First-principles data

Compound	Symmetry	System	Functional	Remark	Result
clean cubic TaN(100) in a distorted geometry	-	O atom (in ClMoO2; bonded to Mo, and to Ta of the surface; one of 2 alike) of the adsorbed product of the step MoO2Cl2 → MoO2Cl* + Cl*, 0.65 nm⁻² coverage	PBEsol ΔSCF on r2SCAN+rVV10 geometries	its lab check passed, but had no case like this; the thin slab distorts; the surface is metastable, as it has a lower form; the program warned about the relaxation's electronic state; the slab is probably too thin, so it may be 0.4 eV off; the product may have lower forms	core-level O 1s binding energy (from the Fermi level, calibrated to one measured line) 530.23 eV
Ga₂O₃ in the amorphous state	-	reaction Ga-O + NH3 → Ga-NH2 + H-O of one molecule with one Ga-O bond, one bond selected for low E_TS, r = 1.78 Å, CN(attacked Ga) = 4 O, CN(leaving O) = 2 Ga, θ(Ga–O–Ga) = 140°	r2SCAN+rVV10	this method missed its lab check on reaction energies; a learned potential made the glass; other bonds change too; the search is unsure in glasses with a metal; the attacked bond doesn't fully break	reaction energy (from the free gas and the empty glass, negative if favourable) -0.63 eV
m-HfO₂ (-111) slab in vacuum (P21/c, 6 cation layers)	-	with 2 H2O taken up on each face, doped with 1 Si for Hf per 44 Å² cell, dopants in the middle layers	r2SCAN+rVV10	not checked against measurements	mean change on doping in the bond vectors of cation layer 1 (counted from the surface, mean of both faces) 0.04 Å; mean change on doping in the bond vectors of cation layer 2 (counted from the surface, mean of both faces) 0.10 Å; mean change on doping in the bond vectors of cation layer 3 (counted from the surface, mean of both faces) 0.22 Å
heavily doped InP (F-43m) with 3.12% substitution of In by Al ([Al] = 6.1×10²⁰ cm⁻³)	-	ordered neutral dopants, r2SCAN+rVV10 lattice parameters of the pristine host, spin-orbit coupling neglected	LAK on r2SCAN geometries	not checked against measurements	shift of the valence band edge on doping (aligned at the host's cores) -0.019 eV; spectral weight kept by the valence band edge 98 %; share of the valence band edge on Al 0.3 %; shift of the conduction band edge on doping (aligned at the host's cores) 0.006 eV; spectral weight kept by the conduction band edge 100 %; share of the conduction band edge on Al 0.9 %
reaction Si3H8* + F* → SiH3SiH2SiH2* + HF* on Si-terminated IrSi(011) (axes b < a < c) precovered with 5.1 F per nm²	-	1.57 nm² surface supercell	optB88-vdW//rev-vdW-DF2	the same calculation in rev-vdW-DF2 missed its lab check on clean surfaces' barriers; the barrier may be too high, as the path starts above the reactants' lowest state; the layer rearranges into a higher form than its reference, and a lower one may exist; only an estimate, as no saddle converged; the clean surface's value is doubtful; further bonds break past the saddle	energy of the transition state less that on the clean surface, both relative to the gas 0.79 eV
CH2CNH adsorbed on Co/Si-terminated CoSi2(110)	-	-	r2SCAN+rVV10//rev-vdW-DF2	the same calculation in rev-vdW-DF2 missed its lab check	adsorption energy (negative if bound) -2.68 eV; formation energy (against CH4(g), NH3(g) and H2(g)) 2.09 eV
cyclo[C(CH2CH3)(SiI3)CHCHCHCH] adsorbed on Ni/Si-terminated NiSi(010) (axes b < a < c)	-	-	rev-vdW-DF2	this method missed its lab check	adsorption energy (negative if bound) -2.17 eV; formation energy (against CH4(g), SiH4(g), HI(g) and H2(g)) 2.83 eV
Si(100)-(2×1), with one F on each dimer atom	-	etch step F2(g) → 2 F (together on the site's own Sn), with the surface's Si-Sn parted, and Si-F formed, and Sn-F parted (the first reaction of F2 near the Sn-Si dimer bond of (*Si)2(*SiF)SnF; Sn in place of the reacting Si atom), 1.18 nm² cell	rev-vdW-DF2//r2SCAN+rVV10	not checked against measurements	adsorption energy before reaction (negative if bound) -0.14 eV; reaction energy (from the separated reactants to the product) -6.13 eV
wurtzite GaN	P63mc	P on N's site next to P on N's site, charge 0, Cs symmetry, atom: the defect's P, with 4 Ga as neighbours	r2SCAN meta-GGA	-	on-site force constant (stiffest axis, with all other atoms held) 23.3 eV/Å²; on-site force constant (middle axis, with all other atoms held) 22.2 eV/Å²; on-site force constant (softest axis, with all other atoms held) 21.0 eV/Å²
rutile O₂Sn	-	N_O–N_O center, charge 0, spin 1, about C2h symmetry, nucleus: Sn with 6 O at 2.06 to 2.07 Å, 3.79 Å from the atom with the most spin, mean of 4 alike	PBEsol on HSE06 geometries	the isotropic part lacks core polarization	isotropic ¹¹⁹Sn hyperfine coupling a 9.04 MHz; axial ¹¹⁹Sn hyperfine coupling b (A∥ = a + 2b) -0.58 MHz
clean Ag(111) single-crystal surface	-	ordered monolayer of the phosphonic acid C12H11O3P (R-PO(OH)2 → RPO3H* + ½ H2, R = biphenyl-4-yl), grafting density 3.97 molecules/nm², 2 per simulation cell	rev-vdW-DF2	this kind of calculation missed its lab check	monolayer thickness (from the uncoated surface's top atom to the molecules', not counting H) 10.3 Å
InGaZnO₄:Sb (R3m, 11.1% substitution on the Ga site, [Sb] = 1.4×10²¹ cm⁻³)	-	Ga and Zn on separate crystal planes, periodically arranged neutral dopants, cell fixed to the undoped r2SCAN one, site point group m, spin-orbit interaction omitted	r2SCAN meta-GGA	not checked against measurements; another form is close in energy, and other methods may prefer it	calculated mean energy of the impurity band in the gap (above the valence band edge) 1.61 eV; calculated bottom of the impurity band in the gap (above the valence band edge) 1.04 eV; calculated top of the impurity band in the gap (above the valence band edge) 1.75 eV; filling of the impurity band in the gap 100 %; share on Sb of the impurity band in the gap 29 %; share on Sb's neighbors of the impurity band in the gap 46 %
Al₃Nb	I4/mmm	vacancy-mediated Ca diffusion, occupying the Al lattice site, associated with a missing Al atom	RPBE on r2SCAN geometries	not checked against measurements	solute-vacancy binding energy (positive if they attract) 0.05 eV
wurtzite AlN with Y on 8.33% of the cation sites	-	(0001) film at +1% biaxial strain, one quasi-random Al44Y4N48 cell, lowest unconstrained path found for polarization reversal in 48 formula units	HSE06 on r2SCAN+rVV10 geometries	-	calculated band gap (at the transition state) 4.50 eV
AlMe2(OiPr) adsorbed on bare TiN(111), ending in Ti	-	coverage 1.08 per nm², reacted: split into AlC5H12O (on Ti) and H (on Ti), 1 C-H bond opened	vdW-DF2	the same calculation in r2SCAN+rVV10 missed its lab check; counts from the monomer, though the vapour can be largely dimers; other products may be lower	reactive adsorption energy from the gas (negative if exothermic) -3.95 eV
clean AlSb(110) surface	-	reaction Al(CH3)3(g) → Al(CH3)2* + CH3* (dissociative adsorption; Al(CH3)2 goes to the Sb atom and CH3 to the Al atom) at two bonded surface atoms (bare Al and bare Sb), surface cell area 1.61 nm²	RPBE//r2SCAN+rVV10	r2SCAN+rVV10 missed its lab check on barriers	activation barrier (from the adsorbed state) 0.00 eV; transition-state energy (relative to the separated reactants) -0.16 eV; reverse barrier 0.13 eV
reaction SiH₄* → SiH₃* + H* on Si-terminated NiSi₂(111) precovered with 7.8 CO per nm²	-	1.15 nm² surface supercell	optB88-vdW//rev-vdW-DF2	the same calculation in rev-vdW-DF2 missed its lab check on clean surfaces' barriers; the layer has a lower arrangement that the search missed; counts from the reactant's rearranged layer; the top may be too high, as its layer is in a higher form than the reactant's; the layer is metastable; only an estimate, as no saddle converged	energy of the transition state relative to the gas-phase reactant 0.28 eV
w-AlN	-	Y_Al–Zr_Al center, ground-state configuration in each charge state	DD-r2SCAN	not checked against measurements	lowest principal value of the elastic dipole (positive if it expands the crystal) (charge 0) 18.9 eV; middle principal value of the elastic dipole (positive if it expands the crystal) (charge 0) 35.5 eV; highest principal value of the elastic dipole (positive if it expands the crystal) (charge 0) 38.2 eV
Ru	Fm-3m	fully relaxed (001)[110] shear deformation	RPBE	-	true shear stress (at 1.4% shear strain) 3.21 GPa; true shear stress (at 3.5% shear strain) 8.03 GPa
4H-CSi	-	pair made of a Mg-for-Si substitution and a vanadium-for-Si substitution, 4H polytype, charge 0, spin 1/2, on the hexagonal site of Si and the quasi-cubic site of Si, about C1 symmetry, nucleus: Si with 4 C at 1.86 to 1.89 Å, 1.86 Å from the atom with the most spin	DD-PBE0 on HSE06 geometries	the isotropic part lacks core polarization	isotropic ²⁹Si hyperfine coupling a 21.7 MHz; axial ²⁹Si hyperfine coupling b (A∥ = a + 2b) 0.17 MHz
vacant N site near the boundary between Al₂O₃ and Al₀.₂₅Ga₀.₇₅N(0001)	-	3.5 Å into Al₀.₂₅Ga₀.₇₅N from interface 2, N-polarity (000-1) face of Al₀.₂₅Ga₀.₇₅N touching Al₂O₃, 4 bonds to Ga	HSE06 hybrid DFT	one site in one model; a metastable level; this method missed its lab check	transition level above valence band of amorphous Al2O3 (+1/0) 4.40 eV; transition level below conduction band of amorphous Al2O3 (+1/0) 1.04 eV; transition level above valence band of Al0.25Ga0.75N (0/-1) 3.32 eV; transition level below conduction band of Al0.25Ga0.75N (0/-1) 0.40 eV; transition level above valence band of amorphous Al2O3 (0/-1) 4.36 eV; transition level below conduction band of amorphous Al2O3 (0/-1) 1.08 eV
theta-Al₂O₃	-	Si_Al center, Al sublattice position coordinated by 4 O atoms, mean separation 1.77 Å, total spin magnetization 1 μB (charge state 0), 0 μB (charge state -1)	DD-r2SCAN	one charge is never the lowest (negative U)	mass-weighted displacement ΔQ between the charge states (0/-1) 1.72 amu^½ Å; largest displacement of an atom between the charge states (0/-1) 0.15 Å
P-doped silica glass (PSG, atomic P/Si = 1/8, Si₃₂P₄O₇₄ supercell)	-	reaction Si-O + H2S → Si-SH + H-O of one molecule with one Si-O bond, one bond selected for low E_TS, r = 1.62 Å, CN(attacked Si) = 4 O, CN(leaving O) = 2 Si, θ(Si–O–Si) = 132°	r2SCAN on r2SCAN+rVV10 geometries	the same calculation in r2SCAN+rVV10 missed its lab check on reaction energies; the glass is a bond-switching model	reaction energy (from the free gas and the empty glass, negative if favourable) 0.74 eV
monoclinic ZrO2	P21/c	Ca on Zr's site next to interstitial H, charge 0, spin 1/2, about C1 symmetry, nucleus: Zr with 7 O at 2.07 to 2.23 Å, 3.56 Å from the atom with the most spin, mean of 2 alike	HSE06 hybrid DFT	this charge is never the stable one; the isotropic part is numerically unsure by about 3 MHz; the isotropic part lacks core polarization	principal ⁹¹Zr hyperfine value (smallest in size) 3.10 MHz; principal ⁹¹Zr hyperfine value (middle in size) 4.56 MHz; principal ⁹¹Zr hyperfine value (largest in size) 4.86 MHz